{"compound": "aqueous cleavage of the Ga-O bond of [Ga(OH)3-OSi(OH)3]⁻ (a cluster model of a silicate of Ga) by HF with H3O⁺", "system": "microsolvated by 3 additional H2O, c(preassociated etchant) = 1 mol/L, entering ligand first adds to the metal center", "method": "ωB97M-V/C-PCM//B3LYP-D4", "remark": "this method missed its lab check; the metal has fewer neighbors than in many solids, so may react far more easily than its film; the metal may hold too few waters; ωB97M-V's barriers on metals are below measured ones; forms with a further bridge, which can be much lower, were left out", "ΔG‡(25 °C, largest rise from reactants or any earlier minimum) [kJ mol⁻¹]": 32.1, "base-10 logarithm of the per-bond Eyring rate in s⁻¹ at 25 °C and a pre-associated etchant concentration of 1 mol L⁻¹": 7.2}
{"compound": "hexagonal GaN", "system": "H replacing N, uncharged, H shifted off its lattice site, akin to an interstitial next to a vacancy, 1E20 defects per cm³, temperature 300 K, relaxation-time approx.", "method": "r2SCAN + T-matrix and Boltzmann transport", "remark": "this method missed its lab check", "frequency below which phonons carry 50% of the heat [THz]": 2.2, "phonon mean free path at 50% cumulative thermal conductivity [nm]": 150}